First-principles data

At the MACE-MPA-0 (machine-learned potential) level, FeRhPdAl (Pmmm, orthorhombic) (remark: not the ground state) shows a bulk modulus of 186 GPa. According to MACE-MPA-0 (machine-learned potential), Sc2GaAlO6 (P-6m2, hexagonal) has a bulk modulus of 176 GPa. At the GGA-PBE level, In2GaSb3 (Cm, monoclinic) shows a bulk modulus of 39 GPa. At the GGA-PBEsol level, HfTiN2 (P-6m2, hexagonal) shows a bulk modulus of 279 GPa. At the PET-OMat-S (machine-learned potential) level, AlGa2N3 (P3m1, trigonal) shows a bulk modulus of 175 GPa. According to r²SCAN, TiAlC2 (P4/mmm, tetragonal) has a bulk modulus of 227 GPa. According to GGA-PBEsol, CuZnS2 (P3m1, trigonal) has a bulk modulus of 86 GPa. At the GGA-PBE level, Sc3AlN (Pm-3m) shows a bulk modulus of 109 GPa. According to PET-OMAD-S (machine-learned potential), InGaNSb (P3m1, trigonal) has a bulk modulus of 68 GPa. At the SevenNet-l3i5 (machine-learned potential) level, B2 RuSc shows a bulk modulus of 142 GPa. Measurements on AlSb (F-43m) find a bulk modulus of 58.1 GPa. At the LDA level, AlSb (aluminium antimonide) shows a bulk modulus of 56 GPa. According to PET-OMat-S (machine-learned potential), FeCoNi2 (R-3m, rhombohedral) has a bulk modulus of 171 GPa.